Calculated properties

According to PBEsol, the (010) surface of CuGe3As4 (Pmn21) (13.3 Å film) has a γ_surf of 0.56 J m-2.
According to r²SCAN, the H_i^0 defect in hexagonal Sc3RhPd2Ga3 (#189) (supercell of 27 atoms) has an electronic DOS in a window of about ±0.4 eV centered on the Fermi energy of 0.584 states/eV per atom.
At the r²SCAN level, a neutral C vacancy (next to 1 Si and 3 Ti) in WTiSi3C5 (P3m1) (40-atom cell, from the pure elements) shows an E_form of 1.76 eV.
According to PBEsol, tetragonal Hf4CN (#109) has an E_f of -1.02 eV per atom.
According to r²SCAN, triclinic RbK3Sn2I12 (#1) has an alloy formation enthalpy from the P21/c parent compounds K2SnI6 and Rb2SnI6 of 1.168 meV/atom.
According to PET-OMAD-S (machine-learned potential), the (1 1 0) surface of tetragonal ZrAgAl (#107) (10.7 Å thin film) has a γ_surf of 1.52 J m-2.
According to LDA, Ti2AlN MAX phase has an electronic DOS in a window of about ±0.4 eV centered on the Fermi energy of 0.455 states/eV per atom.
At the r²SCAN level, a (110) film of MgScZr2 (t ≈ 9 Å, outermost Mg atoms replaced with Li) shows a calculated bandgap of 0.00 eV.
At the LDA level, the v_Rb^0 defect (6-fold site) in cubic Rb3CrH6 (#225) (supercell of 40 atoms) shows a total magnetic moment per cell of 11 μB and a largest local spin magnetic moment μ_spin of 2.695 μB.
At the MS-B86bl level, the Au_Si defect in 2H-SiC (#186) (x_Au = 2.78%) (remark: doubtful: the moment doesn't fit the electron count, so bands are partly filled on this k-mesh) shows a total magnetic moment per cell of 1.221 μB and a largest local spin magnetic moment μ_spin of 0.242 μB.
At the EAM (force field) level, monoclinic TaAgPt3 (#8) shows an average volume per atom of 15.9 Å3/atom.
According to HSE12s, a sheet of Ga2Te5 (Cmc21) (1 layer) has an ionization energy of 5.34 eV.